Simulation summary

crystal; symmetry; case; functional; result
orthorhombic ScCuSrSe3; Cmcm, orthorhombic; -; r2SCAN+rVV10; bulk modulus B0 60 GPa
Ce2Au2ZnGe; Pmc21; -; r2SCAN meta-GGA; "maximum on-site magnetic moment 1.01 μB; saturation magnetization 0.19 T; modulus of the electron spin polarization P(EF) 20 %; energetic preference for ferromagnetism over the lowest-lying alternative ordering 6 meV per magnetic atom"
monoclinic V2CoO5; C2/c, monoclinic; -; r2SCAN+U; formation energy per atom -2.15 eV/atom
Li2BaCdAs2; P2/m; -; r2SCAN meta-GGA; cell volume per atom 22.9 Å³ per atom
K2Pt2Bi; Immm; -; r2SCAN meta-GGA; formation energy per atom -0.27 eV/atom
trigonal ZnK5As2Br; P3m1, trigonal; -; r2SCAN meta-GGA; formation energy per atom -0.87 eV/atom
rhombohedral SnPdF6; R-3, rhombohedral; -; HSE06 hybrid DFT; net spin moment 0.00 μB/atom
tetragonal LaSbS; P4/nmm, tetragonal; -; r2SCAN meta-GGA; net spin moment 0.00 μB/atom
C15 Al2Y; -; -; r2SCAN meta-GGA; net spin moment 0.00 μB/atom
trigonal K3Sb2Cl9; P321, trigonal; -; r2SCAN+rVV10; "density 2.62 g/cm³; energy relative to the most stable decomposition products 44 meV/atom; cohesive energy Ec 3.04 eV/atom"
monoclinic Ir3OsMn; Cm, monoclinic; -; r2SCAN meta-GGA; calculated energy band gap 0.00 eV
pseudo-hollandite Cr5TlSe8; -; -; r2SCAN meta-GGA; "density 5.98 g/cm³; energy relative to the most stable decomposition products -8 meV/atom; cohesive energy Ec 3.66 eV/atom"
orthorhombic Al3Zr2Sc8Si7; Amm2, orthorhombic; -; DFT (PBE); net spin moment 0.00 μB/atom
orthorhombic CoLiSbO4; Imma, orthorhombic; -; r2SCAN+U; cell volume per atom 11.1 Å³ per atom
cubic InTlNa2; F-43m, cubic; -; r2SCAN meta-GGA; net spin moment 0.00 μB/atom
tetragonal BiSr4NTe; I4mm, tetragonal; -; HSE06 hybrid DFT; calculated energy band gap 1.34 eV
Li5Fe3N4; I-42m; -; r2SCAN meta-GGA; "maximum on-site magnetic moment 3.01 μB; saturation magnetization 0.31 T"
hexagonal OsFe3Sc2; P63/mmc, hexagonal; -; r2SCAN meta-GGA; "maximum on-site magnetic moment 2.60 μB; saturation magnetization 0.78 T; modulus of the electron spin polarization P(EF) 4 %; energetic preference for ferromagnetism over the lowest-lying alternative ordering 27 meV per magnetic atom"
monoclinic GaNiLa2O6; C2/m, monoclinic; double counting: following, kelvin: 600; PBEsol+DMFT at 600 K; proportion of states on the magnetic ions at that gap's poorer edge 0.0 %
α-RbN3; I4/mcm, tetragonal; -; HSE06 hybrid DFT; net spin moment 0.00 μB/atom
rhombohedral Li6KAsSe2; R-3m, rhombohedral; -; r2SCAN meta-GGA; formation energy per atom -1.14 eV/atom
tetragonal CdRaBr4; I41/a, tetragonal; -; r2SCAN+rVV10; calculated energy band gap 3.70 eV
tetragonal MnCsCl4; P4/mbm, tetragonal; -; r2SCAN+U+rVV10; cell volume per atom 30.0 Å³ per atom
tetragonal Sn2Mn4Y; P42/mnm, tetragonal; -; r2SCAN meta-GGA; cell volume per atom 20.0 Å³ per atom